Computed values

orthorhombic potassium molybdenum sulfide K₂MoS₄ (space group Pnma) | r²SCAN+rVV10 | E_form -1.11 eV/atom
AuGaGe (space group F-43m) | DFT (r2SCAN) | E_form -0.02 eV/atom